[DFT (PBEsol)] La₂Yb₂Se₅S [#8]: longitudinal speed of sound in a polycrystal = 4.022 km/s, transverse speed of sound in a polycrystal = 2.108 km/s, elastic Debye temperature = 238.9 K
[DFT (PBEsol)] Be₂GeSiAsP₃ [#1]: longitudinal speed of sound in a polycrystal = 7.182 km/s, transverse speed of sound in a polycrystal = 4.335 km/s, elastic Debye temperature = 549.4 K
[rVV10] W₂Sn₂TeS₇ [#1]: longitudinal speed of sound in a polycrystal = 2.928 km/s, transverse speed of sound in a polycrystal = 1.511 km/s, elastic Debye temperature = 176.4 K
[MACE-MPA-0 (machine-learned potential)] TiW₂Mn [#216]: longitudinal speed of sound in a polycrystal = 5.471 km/s, transverse speed of sound in a polycrystal = 2.787 km/s, elastic Debye temperature = 377.1 K
[DFT (PBEsol)] Sc₃Hf₂ZrRu₃Ir₃ [#44]: longitudinal speed of sound in a polycrystal = 5.087 km/s, transverse speed of sound in a polycrystal = 2.726 km/s, elastic Debye temperature = 356.4 K
[MACE-MPA-0 (machine-learned potential)] Ba₂FeBiO₆ [#225] (remark: not the ground state): longitudinal speed of sound in a polycrystal = 5.297 km/s, transverse speed of sound in a polycrystal = 2.981 km/s, elastic Debye temperature = 402.2 K
[PET-OMat-S (machine-learned potential)] Mg₃HgTe₄ [#215]: longitudinal speed of sound in a polycrystal = 3.240 km/s, transverse speed of sound in a polycrystal = 1.529 km/s, elastic Debye temperature = 156.4 K
[GFN1-xTB (tight binding)] In6As5P [P31m]: longitudinal speed of sound in a polycrystal = 3.733 km/s, transverse speed of sound in a polycrystal = 1.676 km/s, elastic Debye temperature = 185.8 K
[PET-OMat-S (machine-learned potential)] In3AlGa2N5As [Cm]: longitudinal speed of sound in a polycrystal = 5.451 km/s, transverse speed of sound in a polycrystal = 2.882 km/s, elastic Debye temperature = 386.1 K
[DFT (PBEsol)] HfZr₂Cr₂N₅ [#12]: longitudinal speed of sound in a polycrystal = 7.167 km/s, transverse speed of sound in a polycrystal = 4.089 km/s, elastic Debye temperature = 616.1 K
[DFT (PBEsol)] Ca₃MgNb₂N₆ [#1]: longitudinal speed of sound in a polycrystal = 6.648 km/s, transverse speed of sound in a polycrystal = 3.452 km/s, elastic Debye temperature = 472.1 K
[DFT (PBEsol)] Mg₈SiSn₃ [#221]: longitudinal speed of sound in a polycrystal = 5.085 km/s, transverse speed of sound in a polycrystal = 2.978 km/s, elastic Debye temperature = 338.9 K